{"compound": "ordered Mg₀.₅Cd₀.₂₅Zn₀.₂₅S", "space_group": "#38", "method": "HSE06", "calculated minimum direct energy gap [eV]": 3.339}
{"compound": "BaAg₂SnS₄", "space_group": "#23", "method": "r2SCAN+D3(BJ)", "heat of formation [eV atom⁻¹]": -1.0}
{"compound": "VMn₃Sn₂C₂", "space_group": "#156", "system": "on the lattice of VMn3Ga2C2", "method": "r2SCAN", "average distance from each atom to its closest neighbor [Å]": 2.145, "average Sn-site bond length (12 nearest neighbors) [Å]": 2.808}
{"compound": "ordered NaSn₀.₅Ge₀.₅Cl₃", "space_group": "#146", "system": "-1.5% uniaxial strain along [1-100], other dimensions held", "method": "r2SCAN", "static dielectric constant ε0": 5}